Compound & Space group & Theory & Result \\
\hline
Rb$_{2}$Hg$_{2}$PtBr$_{8}$ & #12 & r2SCAN+rVV10 & Br 4p orbital occupancy per atom 5.5; occupied Br 4p band center relative to the valence band maximum -2.36 eV \\
Rb$_{2}$NaVF$_{6}$ & #166 & r2SCAN+U & V atomic magnetic moment μ(V) 1.54 Bohr magnetons \\
NbP$_{2}$Se$_{8}$ & #118 & r2SCAN+rVV10 shifted to the HSE06 gap & refractive index perpendicular to the c axis at 589 nm 3.16; n (E ∥ c, λ = 589 nm) 2.76 \\
Mg$_{2}$AgAu & #225 & r2SCAN & Mg–Ag nearest-neighbor distance 2.84 Å; Mg–Au nearest-neighbor distance 2.84 Å \\
Sc3IrPd2 & Cmmm & r2SCAN & ⟨q$_{Bader}$⟩(Sc) 1.61 e; ⟨q$_{Bader}$⟩(Ir) -1.98 e; ⟨q$_{Bader}$⟩(Pd) -1.43 e \\
SRO & #62 & r2SCAN & (ρλ)_max (worst transport axis) 25.5 ×10⁻¹⁶ Ω m²; transport spin polarisation -100 % \\
Na$_{2}$ThTeO$_{6}$ & #148 & r2SCAN & average electron effective mass 0.91 m₀ \\
YTa$_{6}$Sn$_{6}$ & #191 & r2SCAN & Y 4d orbital occupancy per atom 2.2; occupied Y 4d band center relative to the Fermi level -2.08 eV; Ta 5d orbital occupancy per atom 4.1; occupied Ta 5d band center relative to the Fermi level -2.20 eV; Sn 5s orbital occupancy per atom 1.3; occupied Sn 5s band center relative to the Fermi level -7.91 eV \\